{"formula": "Si substituting for Al at the Σ5 (210)[001] symmetric tilt grain boundary in NiAl with the CsCl structure", "case": "solute coverage of one atom per 0.73 nm²", "xc": "RPBE", "remark": "not checked against measurements", "energy change on moving the solute from a substitutional site in bulk NiAl to the most stable segregation site [eV]": -0.24}